{"compound": "an O vacancy with added 2 H near the interface of amorphous HfO2 on amorphous SiO2", "system": "0.3 Å into the amorphous HfO2 from interface 1", "method": "r2SCAN meta-GGA", "remark": "one site in one model; the passivant doesn't stay bonded at the defect; a nearby site is lower; a lower state of another sort isn't counted; an unsure charge correction; the same calculation in HSE06 missed its lab check", "transition level above valence band of amorphous HfO2 (+4/+2) [eV]": 1.53}
{"compound": "an O vacancy near the interface of amorphous HfO2 on amorphous InGa3Zn2O8", "system": "2.6 Å into the amorphous InGa3Zn2O8 from interface 2, at a site bonded to 1 Ga + 1 In + 1 Zn", "method": "HSE06 hybrid DFT", "remark": "one site in one model; one charge is only metastable; the glass itself may hold the carrier; not converged with the cell's size; a lower structure may be missing; this method missed its lab check", "transition level above valence band of amorphous HfO2 (+2/0) [eV]": 2.84, "transition level below conduction band of amorphous HfO2 (+2/0) [eV]": 2.71}
{"compound": "interstitial H near the interface of amorphous HfO2 on amorphous Al2O3", "system": "1.9 Å into the amorphous Al2O3 from interface 2, bonded to 1 O at charge +1, bonded to 2 Hf at charge -1", "method": "HSE06 hybrid DFT", "remark": "one site in one model; its depth differs with its charge; this method missed its lab check", "transition level above valence band of amorphous HfO2 (+1/-1) [eV]": 3.46, "transition level below conduction band of amorphous HfO2 (+1/-1) [eV]": 2.09, "transition level above valence band of amorphous Al2O3 (+1/-1) [eV]": 3.29, "transition level below conduction band of amorphous Al2O3 (+1/-1) [eV]": 2.15}
{"compound": "near-interface Si vacancy in HfO2/Si(001)", "system": "0.3 Å into the Si from interface 1, the upper (001) face of Si against HfO2, at a site bonded to 2 O + 2 Si", "method": "HSE06 hybrid DFT", "remark": "one site in one model; one charge is only metastable; includes a wider rearrangement of the stack; not converged with the cell's size; this method missed its lab check", "transition level above valence band of amorphous HfO2 (-2/-3) [eV]": 3.74, "transition level below conduction band of amorphous HfO2 (-2/-3) [eV]": 1.81}
{"compound": "O-vacancy defect near the interface of an amorphous HfO2 film on amorphous In3GaZn2O8", "system": "3.4 Å deep in the a-HfO2 layer measured from interface 1, bonded to 3 Hf", "method": "HSE06 hybrid DFT", "remark": "one site in one model; one charge is only metastable; the defect moves or rebonds away from this site; not converged with the cell's size; a lower structure may be missing; this method missed its lab check", "transition level above valence band of amorphous HfO2 (+2/0) [eV]": 3.95, "transition level below conduction band of amorphous HfO2 (+2/0) [eV]": 1.60}
{"compound": "O-vacancy defect near the interface of an amorphous HfO2 film on amorphous InGaZnO4", "system": "site with 1 Ga and 2 Zn neighbors in amorphous InGaZnO4, 1.4 Å away from interface 1", "method": "HSE06 hybrid DFT", "remark": "one site in one model; one charge is only metastable; the glass itself may hold the carrier; includes a wider rearrangement of the stack; the carrier is trapped on other atoms nearby; not converged with the cell's size; a lower structure may be missing; this method missed its lab check", "transition level above valence band of amorphous HfO2 (+2/0) [eV]": 2.67, "transition level below conduction band of amorphous HfO2 (+2/0) [eV]": 2.89}
{"compound": "onefold-coordinated O atom bonded to a single Hf near the interface of amorphous HfO2 on monolayer WS2", "system": "2.0 Å into the a-HfO2 from interface 1", "method": "HSE06+D3(BJ)", "remark": "one site in one model; a metastable level; this method missed its lab check", "transition level above valence band of amorphous HfO2 (0/-1) [eV]": 1.68, "transition level below conduction band of amorphous HfO2 (0/-1) [eV]": 3.88}
{"compound": "Se vacancy near the interface of amorphous HfO2 on monolayer WSe2", "system": "1.6 Å into monolayer WSe2 from interface 2, site bonded to 3 W", "method": "HSE06+D3(BJ)", "remark": "one site in one model; this method missed its lab check", "transition level above valence band of amorphous HfO2 (-1/-2) [eV]": 4.02, "transition level below conduction band of amorphous HfO2 (-1/-2) [eV]": 1.54}